Computed values

r²SCAN+rVV10 run on P2Se in P21/m, No. 11 finished: volume per atom = 21.3 A^3/atom
PET-OMat-S (machine-learned potential) run on Ti2NiAl9 in P-1, No. 2 finished: volume per atom = 15.6 A^3/atom
r²SCAN run on AlBN2 in R3m, No. 160, pressure: 3 GPa finished: volume per atom = 8.1 A^3/atom
HSE06+D3 run on AuPS2 in Cm, No. 8, under uniaxial strain of +1.6% in the [001] direction finished: volume per atom = 22.2 A^3/atom